{"formula": "GaAl4P4As", "sg": "R3m", "case": "at 6 GPa", "xc": "PBEsol", "hole effective mass (harmonic mean over directions) [m_e]": 0.338}
{"formula": "Nb3W4", "sg": "Cm", "xc": "PBE", "average volume per atom [Å^3/atom]": 16.8}
{"formula": "CsF7FeZr", "sg": "Cmcm", "xc": "r2SCAN", "magnetic moment [μB per atom]": 0.40}
{"formula": "C6HfSi5", "sg": "P3m1", "xc": "GFN1-xTB (tight binding)", "modulus of rigidity (Hill average) [GPa]": 43.41, "VRH Young's modulus [GPa]": 120.3, "single-crystal elastic constant C11 [GPa]": 342.6, "single-crystal elastic constant C12 [GPa]": 108.7, "single-crystal elastic constant C13 [GPa]": 80.61}